DFT results

Formula & Symmetry & Case & Method & Median speed (heat carriers along the best direction) [km/s] & Median lifetime (heat carriers along the best direction) [ps] \\
\hline
aluminum selenide & No. 44 & calculated at 600 K & r²SCAN+rVV10 & 1.8 & 7.9 \\